Calculated properties

Fe11Co2Pt2Ni (space group Pmm2), Ga substituting for Fe (site 5 of 7), 1 in 22 | r2SCAN | substitution energy: -0.43 eV
Nb1 O8 Ti3 (space group Immm), neutral Ti-site vacancy (VTi) (site 2 of 2), 36-atom cell | r2SCAN | mean radial displacement of the defect's first coordination shell (positive outward): 0.136 angstrom | maximum displacement of a host atom from its unrelaxed position: 0.235 angstrom
Ga2 Ir1 V3 Zr2 (space group Imm2) | optB88-vdW | net magnetic moment μ: 0.00 Bohr magnetons per atom
Ru2Al3 (space group I4/mmm), Sb substituting for Ru, 1 in 10 | PBEsol | substitution energy: 3.10 eV
At2 Cl2 Cs2 Pb1 (space group I4/mmm) | PBEsol | calculated energy gap: 2.17 eV
Ge4 Ir3 La2 Rh1 (space group P-4m2), neutral H at an interstitial site (H_i), 30-atom cell, from the pure elements | PBEsol | energy of formation: 0.23 eV
Ga1 In1 P1 Sb1 (space group Pmm2), neutral In-on-Sb antisite defect (InSb) (next to 4 In), 32-atom cell, from the pure elements | r2SCAN | energy of formation: 0.98 eV
hexagonal ZrO | rMS-RPBEl | density of states within about 0.4 eV of the Fermi energy: 0.066 states/eV per atom
Y3Pd3Ag2 (space group P63/mcm) | PET-OMAD-S (machine-learned potential) | lowest zone-center optical phonon frequency (negative if imaginary): 33.56 cm^-1
Al2 La1 Y1 (space group P4/mmm) | r2SCAN+SOC | density of states within about 0.4 eV of the Fermi energy: 0.451 states/eV per atom
ordered Mg1.5Zn0.5In (space group P4/mmm) | PBEsol | ΔE_f: -0.10 eV/atom
Ba4MgIn (space group P4/mmm) | HSE06 (remark: doubtful) | density of states within about 0.2 eV of the Fermi energy: 0.657 states/eV per atom
Ga1 Mo1 Ta2 (space group P4/mmm) | PBEsol | ΔE_f: -0.18 eV/atom
Br2 Cl1 Y1 (space group C2/m), 2D sheet, 2 layers | rVV10 | VBM depth below vacuum: 7.49 eV
Pb3SSe2 (space group P-1), As substituting for Se (site 1 of 2), 1 in 8 | HSE06 (remark: doubtful) | substitution energy: 1.77 eV
C4 Cu1 K3 N4 (space group R3c), neutral native K interstitial (K_i), 48-atom cell | SCAN+rVV10 | net magnetic moment of the simulation cell (spin only): 1 μ_B | max. atomic spin moment m_s: 0.039 μ_B
As1 Rh1 Sc1 (10-10) (space group P-62m), 17.0 Å film | r2SCAN | average nearest-neighbor distance: 2.588 angstrom | film thickness t from the outermost nuclear positions: 15.92 angstrom | minimum interatomic distance: 2.479 angstrom
Cl2 Hf1 O6 P2 (space group P-3m1) | evGW0@PBEsol | calculated energy gap: 7.98 eV
Co1 Ge1 Li2 S4 (space group Pc) | LDA | max. atomic spin moment m_s: 2.149 μ_B
S2 Ta1 (space group R-3m) | SCAN+rVV10 | density of states within about 0.4 eV of the Fermi energy: 0.432 states/eV per atom
Ni2 Te3 Ti1 (space group P21/m), Ti-site Hf (HfTi), 1 in 4 | LDA | density of states within about 0.4 eV of the Fermi energy: 0.797 states/eV per atom
VPtGa (space group I4mm), (100) surface, 9.7 Å film | r2SCAN | surface energy: 2.06 J/m²
Mg1 Pb2 S5 Sn2 (space group R3m) | PBEsol | lowest zone-center optical phonon frequency (negative if imaginary): 36.56 cm^-1
Sn3 Ti5 (space group P63/mcm), Ti-site Zr (ZrTi) (15-fold site), 1 in 20 | vdW-DF3-opt1 | density of states within about 0.4 eV of the Fermi energy: 0.942 states/eV per atom
Ir2 Mo1 (space group Cmcm) | r2SCAN+rVV10+SOC (remark: doubtful: it includes the strain energy of another functional's geometry) | ΔE_f: -0.34 eV/atom
F1 La1 O4 Te1 (110) (space group C2/m), 11.8 Å film | SG4 | calculated energy gap: 3.28 eV
PtBr2I2 (space group C2/m), Te substituting for Br, 1 in 10 | rVV10 | net magnetic moment of the simulation cell (spin only): 1 μ_B | max. atomic spin moment m_s: 0.368 μ_B
Al6 Mn1 (space group Cmcm), Al-site Ag (AgAl) (site 2 of 3), 1 in 24 | r2SCAN | density of states within about 0.4 eV of the Fermi energy: 0.372 states/eV per atom
IrPt4Ni7 (space group P-3m1), Pd substituting for Ni (site 1 of 4), 14.3% Pd | PBEsol+DMFT | largest paramagnetic-state d-shell local moment at long times: 0.477 μ_B | largest instantaneous d-shell magnetic moment: 1.068 μ_B
Ba1 Ga1 Ni1 Pd1 (11-20) (space group R3m), 8.6 Å film | r2SCAN | workfunction: 2.95 eV
MgCu5 (space group F-43m) | PBEsol | density of states within about 0.4 eV of the Fermi energy: 0.336 states/eV per atom
As1 Ga2 In2 N3 (space group Cm) | PBEsol | minimum interatomic distance: 1.989 angstrom